1. bare Mo(110), surface Mo atom (bonded to 10 Mo, and to 2 C of the adsorbate; level with the adsorbate-free surface's top heavy atom) beside intact adsorbed hexafluorobutadiene, coverage 0.89 per nm²: r2SCAN+rVV10 (remark: at best metastable, as a reacted form is lower) shortest Mo–Mo bond length 2.66 Å, maximum bond distance r_max(Mo–Mo) 3.18 Å, minimum substrate–adsorbate bond length d(Mo–C) 2.13 Å, d_max(Mo–C) to the adsorbate 2.31 Å